- monoclinic Sr2LaTaO6 (space group C2/m): LDA electron band mass 0.75 m_0